Simulation summary

Calculations on an O_i center in NiSi (nickel monosilicide) (Pnma) (under 1 bar of O2, if no compound forms) with DFT (r2SCAN) (remark: not checked against measurements) yield a log₁₀ solubility of O (O/host atomic ratio) at 100 °C of -5.2, a log₁₀ solubility of O (O/host atomic ratio) at 400 °C of -4.9 and a log₁₀ solubility of O (O/host atomic ratio) at 800 °C of -4.8.
With PBEsol on rescaled r2SCAN geometries, we obtain for an O_i center in MoN (molybdenum mononitride) (Pnma) (O takes a site of N and pushes that atom out, under 1 bar of O2, if no compound forms) (remark: not checked against measurements; the defect's cell may have distorted, which slightly raises its energy; the lowest interstitial has a host atom off its site, which may take a high barrier to reach; in the undisturbed crystal it would dissolve less, bind to vacancies much more strongly and perhaps move faster) a log₁₀ solubility of O (O/host atomic ratio) at 100 °C of -21.5, a log₁₀ solubility of O (O/host atomic ratio) at 400 °C of -13.9 and a log₁₀ solubility of O (O/host atomic ratio) at 800 °C of -10.3.